Crystal; Symmetry; Case; Functional; Remark; Result
MnCu3Al6; P3m1; -; DFT-r2SCAN; -; "near-Fermi-level density of states (DOS, window half-width ≈ 0.4 eV) 0.270 states/eV per atom; electron spin polarization in an energy window around E_F -23.34 %; max. atomic spin moment m_s 2.511 μB"
Ga3AlSeTe5; Cm; Bi substituting for Te (site 2 of 5), 1 in 15; SCAN+rVV10; doubtful; "net spin magnetic moment per cell 0.205 μB; max. atomic spin moment m_s 0.034 μB"
Th2Tl2Au2Se5S; No. 38; -; DFT-HSE06; -; median optical excitation energy 4.960 eV
AgAlSTe; Cc; -; PET-OMat-S (machine-learned potential); -; average volume per atom 26.1 Å^3/atom
Co6Pd; No. 139; -; PBEsol+DMFT; -; "long-time d-shell moment in the paramagnet (maximum over sites) 1.211 μB; max. instantaneous d moment 1.752 μB; quasiparticle mass enhancement factor m*/m_b 2.885"
(11-20) CdHg4Se2Te3 surface; No. 160; 4.5 Å film; HSE12s; -; calculated band gap 2.02 eV
CaMgP; No. 139; neutral missing P atom (v_{P}), 30-atom cell, from the pure elements; rVV10; doubtful: it includes the strain energy of another functional's geometry; E_form 3.44 eV
Ti2Ir3Pt3; No. 47; neutral missing Ti atom (v_{Ti}), 32-atom cell; r2SCAN+SOC; -; near-Fermi-level density of states (DOS, window half-width ≈ 0.4 eV) 0.535 states/eV per atom